First-principles data

r2SCAN+rVV10 run on HfNiAs2 in P63/mmc finished: average volume per atom = 16.5 Å³/atom
r2SCAN meta-GGA run on triclinic RbSc3In3(NO2)F20 in P-1, triclinic finished: average volume per atom = 15.4 Å³/atom
r2SCAN meta-GGA run on orthorhombic Cu3MnGa2Se6 in Fdd2, orthorhombic finished: average volume per atom = 22.0 Å³/atom
r2SCAN+U run on Fe9(OH)27·5H2O in P1 finished: average volume per atom = 8.1 Å³/atom